Compound	Symmetry	System	Theory	Remark	Result
monoclinic ZrO₂	P2₁/c	defect pair of a C substitutional on O and a Sc substitutional on Zr, charge +1, spin 1, on the O site with 3 Zr at a mean 2.09 Å, about C1 symmetry, nucleus: Zr with 6 O at 2.10 to 2.23 Å and 1 C at 2.37 Å, 2.37 Å from the atom with the most spin	r2SCAN on HSE06 geometries	-	quadrupolar coupling constant of ⁹¹Zr -38.4 MHz; spin-up minus spin-down electron count in the atom's Voronoi cell 0.086 electrons
monoclinic HfO₂	P2₁/c	defect pair of an In substitutional on Hf and a Zr substitutional on Hf, charge +1, spin 1, about C1 symmetry, nucleus: Zr with 7 O at 2.04 to 2.22 Å, part of the defect, 2.15 Å from the atom with the most spin	r2SCAN on HSE06 geometries	the sign means little, as η is near 1	quadrupolar coupling constant of ⁹¹Zr -6.95 MHz
ordered Hf₀.₅Zr₀.₅O₂	Pc	defect pair of a La substitutional on Hf and H in an interstitial position, polar orthorhombic phase, Hf and Zr in alternate (001) planes, charge -1, spin 1/2, about C1 symmetry, nucleus: Zr with 7 O at 2.03 to 2.30 Å, 3.53 Å from the atom with the most spin	r2SCAN on HSE06 geometries	not checked against measurements; this charge is never the stable one; the sign means little, as η is near 1	quadrupolar coupling constant of ⁹¹Zr 21.6 MHz
beta-Ga₂O₃	C2/m	defect pair of a Zr substitutional on Ga and interstitial O, charge 0, spin 1/2, on the Ga site with 6 O at a mean 2.00 Å, about C1 symmetry, nucleus: Zr with 7 O at 2.05 to 2.24 Å, part of the defect, 2.08 Å from the atom with the most spin	DD-PBE0 on HSE06 geometries	this charge is never the stable one	quadrupolar coupling constant of ⁹¹Zr -33.2 MHz; spin-up minus spin-down electron count in the atom's Voronoi cell -0.015 electrons
zircon-type ZrSiO₄	-	Si vacancy, charge 0, spin 1, about C1 symmetry, nucleus: Zr with 8 O at 1.97 to 2.37 Å, 4.27 Å from the atom with the most spin	HSE06	a lower, rearranged state exists; the state is in doubt	quadrupolar coupling constant of ⁹¹Zr -44.6 MHz; asymmetry parameter of the electric-field-gradient (EFG) tensor 0.42; spin-up minus spin-down electron count in the atom's Voronoi cell 0.002 electrons; PAW-sphere s spin population of the atom 0.001 electrons; p-orbital spin population in the atom's PAW sphere 0.001 electrons; d-projected spin magnetization within the atom's PAW sphere 0.002 electrons